Computed values

formula & symmetry & method & remark & result \\
\hline
Ag$_2$Co$_5$ & No. 139 & MACE-MPA-0 (machine-learned potential) & - & elastic constant C44 58.67 GPa; Poisson's ratio (Hill average) 0.346; longitudinal speed of sound in a polycrystal 4.519 km/s; transverse speed of sound in a polycrystal 2.190 km/s; elastic Debye temperature 311.6 K \\
Be$_4$CdTe$_5$ & No. 119 & PET-OMat-S (machine-learned potential) & - & elastic constant C44 36.35 GPa; Poisson's ratio (Hill average) 0.251; longitudinal speed of sound in a polycrystal 4.168 km/s; transverse speed of sound in a polycrystal 2.404 km/s; elastic Debye temperature 271.4 K \\
RbIrTe$_2$ & No. 164 & PET-OMAD-S (machine-learned potential) & - & elastic constant C44 22.41 GPa; Poisson's ratio (Hill average) 0.271; longitudinal speed of sound in a polycrystal 3.329 km/s; transverse speed of sound in a polycrystal 1.866 km/s; elastic Debye temperature 201.2 K \\
Tl2CdGeS4 & I-42m & PET-MAD-S 1.6 (machine-learned potential) & - & elastic constant C44 6.85 GPa; Poisson's ratio (Hill average) 0.331; longitudinal speed of sound in a polycrystal 2.780 km/s; transverse speed of sound in a polycrystal 1.398 km/s; elastic Debye temperature 159.3 K \\
ordered Mg$_{0.5}$Hg$_{0.5}$S & No. 156 & SevenNet-0 (machine-learned potential) & - & elastic constant C44 14.46 GPa; Poisson's ratio (Hill average) 0.357; longitudinal speed of sound in a polycrystal 3.836 km/s; transverse speed of sound in a polycrystal 1.808 km/s; elastic Debye temperature 207.0 K \\
Sr$_3$NF$_3$ & No. 221 & PBEsol & - & elastic constant C44 33.43 GPa; Poisson's ratio (Hill average) 0.234; longitudinal speed of sound in a polycrystal 5.402 km/s; transverse speed of sound in a polycrystal 3.184 km/s; elastic Debye temperature 392.7 K \\
RuGe2 & I4/mcm & PET-OMat-S (machine-learned potential) & - & elastic constant C44 13.86 GPa; highest zone-centre vibration of the computed cell 262.6 cm⁻¹; Poisson's ratio (Hill average) 0.389; longitudinal speed of sound in a polycrystal 4.624 km/s; transverse speed of sound in a polycrystal 1.972 km/s; elastic Debye temperature 264.6 K \\
InAl4BP6 & P3m1 & SevenNet-0 (machine-learned potential) & - & elastic constant C44 14.67 GPa; Poisson's ratio (Hill average) 0.364; Vickers hardness (empirical estimate) 3.606 GPa; longitudinal speed of sound in a polycrystal 6.206 km/s; transverse speed of sound in a polycrystal 2.871 km/s; elastic Debye temperature 354.5 K \\
Cd$_5$ZnSTe$_5$ & No. 156 & Stillinger-Weber (force field) & - & elastic constant C44 19.40 GPa; Poisson's ratio (Hill average) 0.298; longitudinal speed of sound in a polycrystal 3.661 km/s; transverse speed of sound in a polycrystal 1.964 km/s; elastic Debye temperature 207.1 K \\
YSc$_2$InN$_4$ & No. 119 & MACE-MPA-0 (machine-learned potential) & - & elastic constant C44 131.3 GPa; Poisson's ratio (Hill average) 0.223; longitudinal speed of sound in a polycrystal 7.793 km/s; transverse speed of sound in a polycrystal 4.653 km/s; elastic Debye temperature 657.0 K \\
TaPd$_2$Zn & No. 123 & MACE-MPA-0 (machine-learned potential) & - & elastic constant C44 93.53 GPa; Poisson's ratio (Hill average) 0.324; longitudinal speed of sound in a polycrystal 4.536 km/s; transverse speed of sound in a polycrystal 2.313 km/s; elastic Debye temperature 309.5 K \\
CuIn$_3$P$_2$S$_2$ & No. 115 & PET-OMat-S (machine-learned potential) & - & elastic constant C44 38.02 GPa; Poisson's ratio (Hill average) 0.300; longitudinal speed of sound in a polycrystal 4.615 km/s; transverse speed of sound in a polycrystal 2.467 km/s; elastic Debye temperature 284.4 K \\
Sc3CoNi2 & P4/mmm & SevenNet-0 (machine-learned potential) & - & elastic constant C44 25.17 GPa; Poisson's ratio (Hill average) 0.404; longitudinal speed of sound in a polycrystal 5.225 km/s; transverse speed of sound in a polycrystal 2.099 km/s; elastic Debye temperature 283.1 K \\
BAl$_3$P$_3$As & No. 156 & GFN1-xTB (tight binding) & - & elastic constant C44 30.34 GPa; Poisson's ratio (Hill average) 0.316; Vickers hardness (empirical estimate) 5.334 GPa; longitudinal speed of sound in a polycrystal 6.835 km/s; transverse speed of sound in a polycrystal 3.542 km/s; elastic Debye temperature 441.3 K \\
MgCd3HgTe5 & R3m & PET-OMat-S+D3(BJ) (machine-learned potential) & - & elastic constant C44 9.36 GPa; Poisson's ratio (Hill average) 0.371; longitudinal speed of sound in a polycrystal 3.008 km/s; transverse speed of sound in a polycrystal 1.363 km/s; elastic Debye temperature 140.6 K \\
Na2ScInCl6 & R3 & PET-OMat-S (machine-learned potential) & - & elastic constant C44 7.36 GPa; Poisson's ratio (Hill average) 0.331; longitudinal speed of sound in a polycrystal 3.339 km/s; transverse speed of sound in a polycrystal 1.678 km/s; elastic Debye temperature 183.9 K \\
AgTl$_3$As$_2$Se$_2$ & No. 115 & PET-OMAD-S (machine-learned potential) & - & elastic constant C44 23.36 GPa; Poisson's ratio (Hill average) 0.339; longitudinal speed of sound in a polycrystal 3.071 km/s; transverse speed of sound in a polycrystal 1.517 km/s; elastic Debye temperature 164.3 K \\
TaMn & No. 221 & PBEsol & - & elastic constant C44 86.84 GPa; Poisson's ratio (Hill average) 0.305; longitudinal speed of sound in a polycrystal 5.432 km/s; transverse speed of sound in a polycrystal 2.878 km/s; elastic Debye temperature 398.7 K \\
BaPd5 & P6/mmm & PET-OMAD-S (machine-learned potential) & - & elastic constant C44 59.62 GPa; Poisson's ratio (Hill average) 0.322; longitudinal speed of sound in a polycrystal 4.234 km/s; transverse speed of sound in a polycrystal 2.172 km/s; elastic Debye temperature 272.5 K \\
CoPb$_2$ & No. 140 & SevenNet-0 (machine-learned potential) & - & elastic constant C44 16.48 GPa; Poisson's ratio (Hill average) 0.374; longitudinal speed of sound in a polycrystal 2.808 km/s; transverse speed of sound in a polycrystal 1.259 km/s; elastic Debye temperature 152.1 K \\
Be3MgSeTe3 & R3m & SevenNet-l3i5 (machine-learned potential) & - & elastic constant C44 11.81 GPa; Poisson's ratio (Hill average) 0.328; longitudinal speed of sound in a polycrystal 3.805 km/s; transverse speed of sound in a polycrystal 1.926 km/s; elastic Debye temperature 223.1 K \\
Ti$_2$Ru$_4$AgAl$_3$ & No. 99 & PET-OMat-S (machine-learned potential) & - & elastic constant C44 79.37 GPa; Poisson's ratio (Hill average) 0.300; longitudinal speed of sound in a polycrystal 5.673 km/s; transverse speed of sound in a polycrystal 3.032 km/s; elastic Debye temperature 412.5 K \\
SrMgAg$_5$ & No. 119 & PBEsol & - & elastic constant C44 21.61 GPa; Poisson's ratio (Hill average) 0.341; longitudinal speed of sound in a polycrystal 3.693 km/s; transverse speed of sound in a polycrystal 1.812 km/s; elastic Debye temperature 223.3 K \\
ZrVI$_6$ & No. 162 & rVV10 & not the ground state & elastic constant C44 5.53 GPa; largest spin moment on one atom 2.539 μB; Poisson's ratio (Hill average) 0.266 \\
Sr2AuP & Fm-3m & PBEsol+D3 & - & elastic constant C44 25.99 GPa; Poisson's ratio (Hill average) 0.248; longitudinal speed of sound in a polycrystal 3.800 km/s; transverse speed of sound in a polycrystal 2.200 km/s; elastic Debye temperature 248.7 K \\
Ta$_5$Nb & No. 123 & MACE-MPA-0 (machine-learned potential) & - & elastic constant C44 26.93 GPa; Poisson's ratio (Hill average) 0.427; longitudinal speed of sound in a polycrystal 3.929 km/s; transverse speed of sound in a polycrystal 1.405 km/s; elastic Debye temperature 180.3 K \\
Zr$_4$GaN$_2$S & No. 187 & SevenNet-0 (machine-learned potential) & - & elastic constant C44 60.09 GPa; Poisson's ratio (Hill average) 0.332; longitudinal speed of sound in a polycrystal 5.726 km/s; transverse speed of sound in a polycrystal 2.872 km/s; elastic Debye temperature 382.2 K \\
Nb$_4$Au$_3$ & No. 191 & HSE06 & - & elastic constant C44 77.33 GPa; Poisson's ratio (Hill average) 0.346; longitudinal speed of sound in a polycrystal 4.645 km/s; transverse speed of sound in a polycrystal 2.255 km/s; elastic Debye temperature 289.3 K \\
Mn$_3$Pt$_2$ & No. 123 & r2SCAN & not the ground state; doubtful & elastic constant C44 112.0 GPa; Poisson's ratio (Hill average) 0.303; longitudinal speed of sound in a polycrystal 4.393 km/s; transverse speed of sound in a polycrystal 2.337 km/s; elastic Debye temperature 314.7 K \\
Ca2CdTeO6 & R3 & SevenNet-l3i5+D3(BJ) (machine-learned potential) & - & elastic constant C44 38.11 GPa; Poisson's ratio (Hill average) 0.335; longitudinal speed of sound in a polycrystal 5.657 km/s; transverse speed of sound in a polycrystal 2.816 km/s; elastic Debye temperature 395.8 K \\
Pb$_3$MgSe$_2$Te$_2$ & No. 160 & PET-MAD-S 1.6 (machine-learned potential) & - & elastic constant C44 29.42 GPa; Poisson's ratio (Hill average) 0.294; longitudinal speed of sound in a polycrystal 3.108 km/s; transverse speed of sound in a polycrystal 1.680 km/s; elastic Debye temperature 179.6 K \\
K3Ta2AsO9 & P-3m1 & MACE-MPA-0 (machine-learned potential) & - & elastic constant C44 121.1 GPa; Poisson's ratio (Hill average) 0.216; longitudinal speed of sound in a polycrystal 7.138 km/s; transverse speed of sound in a polycrystal 4.296 km/s; elastic Debye temperature 613.7 K \\